First-principles data

Q: What does HSE06 hybrid DFT give for the Ta-Lu pair (Ta_Hf–Lu_Hf) in monoclinic HfO2 (defect charge -1, electron spin 1/2, point symmetry ~C1)?
A: The summed spin population Σρ(Hf) is 0.07 electrons, the summed spin population Σρ(Lu) is 0.00 electrons, the summed spin population Σρ(O) is 0.25 electrons and the summed spin population Σρ(Ta) is 0.68 electrons.

Task: estimate the DD-PBE0 on HSE06 geometries result for the W-Mg pair (W_Hf–Mg_Hf) in ZrHfO4 (Pc) (ferroelectric orthorhombic phase with alternating (001) planes of Hf and Zr, q = +1, S = 1/2, near-C1 symmetry).
Answer: summed spin population Σρ(Hf) -0.01 electrons, summed spin population Σρ(Mg) 0.00 electrons, summed spin population Σρ(O) 1.03 electrons, summed spin population Σρ(W) 0.00 electrons and summed spin population Σρ(Zr) -0.02 electrons